Simulation summary

Formula & Symmetry & Functional & Volume [Å³/atom] \\
\hline
LiBaGaP$_{2}$ & I$\bar{4}$m2 & MACE-MPA-0 (machine-learned potential) & 21.9 \\